Compound; Case; Method; Remark; Result
bare (110)-oriented tungsten surface; "surface W atom (bonded to 10 W, and to C of the adsorbate; 0.1 Å above the adsorbate-free surface's top heavy atom) beside intact adsorbed MeCHO, θ = 0.88 nm⁻²"; PBEsol ΔSCF on r2SCAN+rVV10 geometries; its lab check passed, but had no case like this; "Fermi-referenced W 4f7/2 XPS binding energy calibrated to a single measured peak 31.28 eV; W 4f7/2 binding energy shift relative to the substrate peak -0.11 eV"
W(110)/a-HfO2/W(110) (+6.2 O/nm²); "W atom (bonded to 3 O at 2.15 to 2.49 Å and 8 W at 2.64 to 3.39 Å; 0.3 Å outside the electrode's outer plane) in a stack"; r2SCAN ΔSCF; "atoms' shifts narrowly missed their lab check; one small model of the interface; the stack has a lower, rebuilt form"; "XPS binding energy of W 4f7/2 with respect to the Fermi level, calibrated to a single experimental line 31.75 eV; XPS binding-energy shift of W 4f referenced to the average line in the electrode's interior 0.67 eV"
W(110)/a-Al2O3/W(110) (+6.2 O/nm²); "W atom (bonded to 1 O at 2.04 Å and 10 W at 2.62 to 3.27 Å; bonded to the added O; 2.2 Å into the electrode from the electrode's outer plane) at interstitial O (3.3 Å into the electrode from the electrode's outer plane) in a stack"; LAK ΔSCF on r2SCAN geometries; "atoms' shifts narrowly missed their lab check; one small model of the interface; the stack has a lower, rebuilt form"; "XPS binding energy of W 4f7/2 with respect to the Fermi level, calibrated to a single experimental line 31.50 eV; E_B(W 4f) − mean E_B(W 4f, defect-free electrode interior) 0.31 eV"